Computed values

- clean Si(100)-p(2×2) with buckled dimers, Br atom (bonded to Si of the surface) of reacted TiBr4 (split into Br3Ti (on Si) and Br (on Si)), surface coverage 0.85 nm⁻²: r2SCAN ΔSCF on r2SCAN+rVV10 geometries (remark: not checked against measurements; other products may be lower) Br 3d5/2 binding energy minus that of Br bonded to Ti in gaseous TiBr4 -2.08 eV, initial-state Br 3d5/2 chemical shift referenced to Ti-bonded Br in the free TiBr4 molecule -0.58 eV, final-state contribution to the Br 3d5/2 core-level shift relative to Br bonded to Ti in gas-phase TiBr4 -1.50 eV
- substrate-free Hf0.5Zr0.5O2 film with a thickness of 6 cation layers, cut parallel to the (101) plane of the polar Pca21 crystal, P ∥ c, alternating Hf/Zr planes, unpassivated: r2SCAN on r2SCAN+rVV10 geometries (remark: not checked against measurements) ΔE_bulk of the parent phase relative to the m-phase (P21/c) 54.6 meV per cation, vacuum-level shift on going from the negatively to the positively polarised face -0.90 eV
- SiMe3(NMe2) adsorbed on β-Si3N4(0001) with 6.0 NH2 and 6.0 NH per nm², molecular adsorbate, areal density 0.67 nm⁻²: HSE06-D3//r2SCAN+rVV10 (remark: not checked against measurements) adsorption energy, negative when adsorption is favourable -0.62 eV
- free pair of neutral helium and barium atoms, lowest-energy state found, separate α and β spatial orbitals: scalar-relativistic r2SCAN (remark: spin-contaminated, so the true ground state's may differ) number of excess majority-spin electrons at a distance of 0.1 Å 2, number of excess majority-spin electrons at a distance of 0.5 Å 0.00, number of excess majority-spin electrons at a distance of 0.6 Å 0.00, number of excess majority-spin electrons at a distance of 3.75 Å 0.00
- amorphous In-Ga-Zn oxide (In:Ga:Zn = 4:2:3), O atom (bonded to 1 In, 1 Ga and 2 Zn; 3.79 Å from the defect) at interstitial H (charge +1; as a hydroxyl; nearest metals Ga at 2.5 Å, In at 2.5 Å, In at 2.6 Å, Ga at 2.7 Å and In at 2.8 Å): LAK on r2SCAN geometries (remark: such values missed their lab check; a learned potential made the glass) ¹⁷O quadrupole coupling constant (C_Q) 2.71 MHz
- gaseous MgBr, name: magnesium monobromide: ωB97M-V//ωB97X-D3(BJ) (remark: not checked against measurements) vertical ionization energy 7.59 eV, adiabatic IP 7.53 eV, vertical EA 1.54 eV, adiabatic electron affinity Eea 1.70 eV, vertical detachment energy (VDE) of the anion 1.81 eV
- adlayer of MoCp on Si-terminated hexagonal MoSi2(10-11), slab cell with a surface area of 1.07 nm²: rev-vdW-DF2 eΦ at an adsorbate coverage of 0.9 per nm² 4.34 eV, Bader net charge per adsorbed species (mean) at 0.9/nm² 0.30 e, eΦ at an adsorbate coverage of 1.9 per nm² 4.01 eV, Bader net charge per adsorbed species (mean) at 1.9/nm² 0.23 e, eΦ at an adsorbate coverage of 2.8 per nm² 3.70 eV, Bader net charge per adsorbed species (mean) at 2.8/nm² 0.22 e
- bare, unpassivated (110) RuAl, N atom (bonded to 2 Ru and Al of the surface) of reacted NF3 (split into N (on Al and Ru) and 3 × F (on Al and Ru)), surface coverage 1.00 nm⁻²: r2SCAN ΔSCF on r2SCAN+rVV10 geometries (remark: its lab check passed, but had no case like this; other products may be lower) BE(N 1s) relative to the Fermi edge with single-line experimental calibration 396.97 eV
- the gas-phase dissociative electron attachment e⁻ + TiCl3(OH) → TiCl2(OH) + Cl⁻: PBE0-D3(BJ)//ωB97X-D3(BJ) (remark: not checked against measurements) thermochemical threshold at 0 K 0.35 eV
- one Co atom on free-standing pristine monolayer InSe, at its deepest site: r2SCAN+rVV10 out-of-plane distance from the centre plane of the sheet 0.00 Å, q_Bader(Co) -0.20 e, Hirshfeld spin moment of Co 1.11 μB, total magnetic moment 1 μB, shortest Co-In distance 2.63 Å
- the reaction SiICH2CHCH2* → CH2CHCH2* + SiI* on Si-terminated CoSi2(111): RPBE//rev-vdW-DF2 activation energy from the adsorbed reactant 1.17 eV
- rock salt AlN with Zr on 18.8% of the cation sites and compensating vacancies on 6.25% of the cation sites, stress-free, one quasi-random Al36Zr9N48 cell: LDA (remark: not checked against measurements) a-axis lattice constant 4.157 Å
- pristine (100) surface of TiN, (2,4-dimethylpentadienyl)(ethylcyclopentadienyl)ruthenium adsorbed on a full inhibitor layer of aniline (bound by aniline → C6H6N* + ½ H2; 4.5 per nm²), less one molecule per cell,, cell footprint 1.78 nm², gas pressure set to 10 Pa: transition-state theory on r2SCAN+rVV10 (remark: not checked against measurements; its electronic state is in doubt; with estimated vibrations) lg θeq for molecular adsorption at 250 °C, with no reactions considered -8.5
- reaction Al(C2H5)* + H* → Al* + C2H6* on Al-terminated θ-CuAl2(001): harmonic transition-state theory on optB88-vdW//rev-vdW-DF2 (remark: the same calculation in rev-vdW-DF2 missed its lab check on barriers; a lower minimum lies just before the saddle) base-10 logarithm of the per-site forward rate constant in s⁻¹ at 200 °C and unit coverages -1.9, base-10 logarithm of the per-site forward rate constant in s⁻¹ at 300 °C and unit coverages 0.6, base-10 logarithm of the per-site forward rate constant in s⁻¹ at 400 °C and unit coverages 2.4
- As substituting for Si at the coincidence interface of tetragonal WSi2(110) with Si-terminated 3C-SiC(111), A = 0.71 nm² per solute, coincidence lattice of 4:9 surface meshes, azimuthal rotation 0.2°, SiC strained by -1.7% and -2.5%: r2SCAN (remark: not checked against measurements; an idealized interface, with no sites tried inside the SiC) lowest segregation energy, referenced to a substitutional site in bulk WSi2 (negative values favour segregation) -1.40 eV
- In-site Na in free-standing InSe single layer: r2SCAN+rVV10 + spin-orbit coupling (remark: the same atoms are lower as another defect; one charge is never the lowest in HSE06 (negative U); such values missed their lab check) (2+/+) level relative to the valence band maximum -0.15 eV, (2+/+) level's depth below the conduction band minimum 2.20 eV, position of the +2/+1 defect transition level relative to E_vac -6.39 eV, (+/0) level relative to the valence band maximum -0.31 eV, (+/0) level's depth below the conduction band minimum 2.35 eV, position of the +1/0 defect transition level relative to E_vac -6.55 eV
- gas-phase reaction SiI(OMe)3 → Si(OMe)3 + I: a collision-limit estimate on ωB97M-V//PBE0-D3(BJ) (remark: not checked against measurements) common logarithm of an upper bound on the high-pressure-limit rate constant in s⁻¹ at 200 °C -20.9, common logarithm of an upper bound on the high-pressure-limit rate constant in s⁻¹ at 300 °C -14.3, common logarithm of an upper bound on the high-pressure-limit rate constant in s⁻¹ at 400 °C -9.7
- C3H5NO2S²⁻ dissolved in water, singlet; ligand, in any protonation state: L-cysteinate: B3LYP-D4/C-PCM with 12 explicit outer waters avg. no. of H-bonds donated to outer H₂O 0.0, mean number of hydrogen bonds donated to the solute by outer-shell water molecules 8.7
- free pair of neutral silicon and bismuth atoms, lowest-energy state found, separate α and β spatial orbitals: scalar-relativistic r2SCAN S² expectation value at an internuclear distance of 2 Å 0.76, S² expectation value at an internuclear distance of 2.2 Å 0.76
- gaseous indium trichloride (InCl3), In atom (bonded to 3 Cl), free molecule: RPBE ΔSCF on r2SCAN+rVV10 geometries (remark: its lab check passed, but lacked some of these elements; its calibration, in a metal, may not carry over) indium 3d5/2 ionisation energy referred to the vacuum level and calibrated against one measured line 453.05 eV
- a free-standing (0001) film of 4 cation layers cut from hexagonal (P-3m1) La2O3, indexed on a 3.9 × 3.9 × 6.1 Å cell, 2×2 cell, with 7 H2O taken up on each face per 53 Å² cell: r2SCAN+rVV10 (remark: not checked against measurements; the film left that phase as it relaxed, and what it became depends on the search; the phase may yet survive in DFT) percentage change from bulk in the separation of cation layers 1 and 2 (labelled from the surface inwards, mean of upper and lower faces) 14.3 %, percentage change from bulk in the separation of cation layers 2 and 3 (labelled from the surface inwards, mean of upper and lower faces) 1.1 %
- gaseous WI5⁺, singlet, cation of: tungsten pentaiodide: B2GP-PLYP-D3(BJ)//ωB97X-D3(BJ) (remark: a ground state's spin is unsure; the ion may have a lower form) electronic energy of the triplet state with respect to the singlet state 0.62 eV
- an isolated pair of neutral Fe and Rh atoms, lowest electronic state found, the interaction energy over the bare nuclei's repulsion: scalar-relativistic r2SCAN (remark: not checked against measurements) ratio of the interatomic potential to the unscreened nuclear Coulomb repulsion at 0.6 Å 0.0358, ratio of the interatomic potential to the unscreened nuclear Coulomb repulsion at 0.7 Å 0.0225, ratio of the interatomic potential to the unscreened nuclear Coulomb repulsion at 0.8 Å 0.0145, ratio of the interatomic potential to the unscreened nuclear Coulomb repulsion at 0.9 Å 0.00957, ratio of the interatomic potential to the unscreened nuclear Coulomb repulsion at 1 Å 0.00633, ratio of the interatomic potential to the unscreened nuclear Coulomb repulsion at 1.1 Å 0.00412
- (2×1)-reconstructed Si0.5Ge0.5(100) with each dimer atom capped by a single H, O atom (in C5H9O2; bonded to H and C; donating an H bond to O) of reacted acetylacetone (enol) (turned into C5H9O2 (with H from the slab, on Si)), surface coverage 0.82 nm⁻²: r2SCAN ΔSCF on r2SCAN+rVV10 geometries (remark: one random arrangement of the alloy; other products may be lower) BE(O 1s) relative to E_vac of the surface prior to adsorption (single-line experimental calibration) 537.38 eV
- SiCl2 adsorbed on the Ni/Si termination of NiSi(111): optB88-vdW//rev-vdW-DF2 (remark: the same calculation in rev-vdW-DF2 missed its lab check) surface binding energy of the adsorbate, Eb (negative if bound) -2.39 eV, ΔE_form with HCl, SiH4 and H2 gases as the energy reference -2.64 eV
- α-quartz silica (P3_221), Vac_{Si}–Vac_{O} pair, net spin moment: 0 μB for charge 0, 1 μB for charge -1, metastable defect configuration for charge -1: HSE06 (remark: a lower electronic state was found; such energies were too low in their lab check) vertical absorption energy for exciting an electron from the defect at charge -1 to the conduction band 7.14 eV, vertical luminescence energy for valence-band hole capture, initial defect charge -1 0.68 eV
- anosovite-type tantalum(V) nitride, W_{Ta} defect, 8f Wyckoff site, 6 N neighbours, mean distance 2.09 Å: DD-RSH-CAM (remark: spin-orbit coupling matters here, and is left out; less sure for a partly filled d or f shell) (+/0) level relative to the valence band maximum 2.19 eV, (+/0) level's depth below the conduction band minimum 0.11 eV
- glassy InGaZnO4, In atom (neighbours O at 2.08, 2.14, 2.18, 2.19 and 2.27 Å; H at 1.90 Å; nearest metal Ga at 2.98 Å; 1.9 Å from the defect) at an O vacancy holding two H (charge 0; as two H on metals; the missing O was bonded to 3 In and 1 Zn; nearest metals In at 1.8 Å, Zn at 2.0 Å, In at 2.2 Å, In at 2.6 Å and Ga at 3.5 Å): HSE06 on r2SCAN geometries (remark: such values missed their lab check, which had only other elements; a learned potential made the glass; includes a lasting rearrangement of the glass) quadrupole coupling constant C_Q of ¹¹⁵In -160 MHz, asymmetry ηQ of the quadrupole coupling tensor 0.62
- cobalt (P6_3/mmc), (0001) cleavage through a layer of substitutional Li on Co sites, lithium sheet concentration 4.78/nm², equivalent to 1 in every 4 primitive planar cells, neutral supercell, split at an interlayer distance of 1.98 Å: PBEsol max. atomic magnetic moment (rigid opening displacement δ = 2.2 Å) 1.76 μB, largest magnetic moment on any atom after complete rigid separation 1.75 μB
- the reaction SiH4* → SiH3* + H* on Mo(110) precovered with 1.7 (CH3)3CN per nm², 1.75 nm² cell: RPBE//rev-vdW-DF2 (remark: no saddle was found on the path; the top lies below the separated reactants or products) barrier along the proposed path, relative to the gas-phase reactant -1.90 eV
- gaseous B(SH), name: (sulfanyl)boron: binary-encounter-Bethe (BEB) theory on Hartree-Fock orbitals with an ωB97M-V threshold (remark: not checked against measurements) electron-impact ionisation rate coefficient for Maxwellian electrons at kT = 2 eV 2.8e-16 m³/s, electron-impact ionisation rate coefficient for Maxwellian electrons at kT = 3 eV 2e-15 m³/s, electron-impact ionisation rate coefficient for Maxwellian electrons at kT = 5 eV 1.1e-14 m³/s, electron-impact ionisation rate coefficient for Maxwellian electrons at kT = 10 eV 5e-14 m³/s
- In-Zn-O in the amorphous phase (In:Zn at. ratio 1:3), O atom (bonded to 1 In and 3 Zn at 1.88 to 2.22 Å), quenched structure 1, no defects: r2SCAN (remark: such values missed their lab check; a learned potential made the glass) ¹⁷O quadrupole coupling constant (C_Q) 2.88 MHz, asymmetry ηQ of the quadrupole coupling tensor 0.35